DFT results

We ran r²SCAN with semicore states on a Zn atom (bonded to 4 O at 1.89 to 2.07 Å) in a-InGaZnO4 cooled at a rate of 270 × 10¹² K/s (defect-free, quenched sample 2) (remark: such values missed their lab check; a learned potential made the glass) and found that its ⁶⁷Zn quadrupolar coupling constant C_Q is 29.5 MHz.
When a Zn atom (bonded to 4 O and 1 H; to 4 O without the defect; 1.90 Å from the defect) at interstitial H (charge -1; as H on metal; nearest metals Zn at 1.8 Å, Zn at 1.9 Å, In at 2.1 Å, Zn at 2.9 Å and Zn at 3.0 Å) in amorphous InZnO_x (In/Zn = 1/3) is calculated with HSE06 on r²SCAN geometries (remark: such values missed their lab check; a learned potential made the glass; usually not the lowest form at this charge; the sign means little, as η is near 1), the ⁶⁷Zn quadrupolar coupling constant C_Q is -11.0 MHz.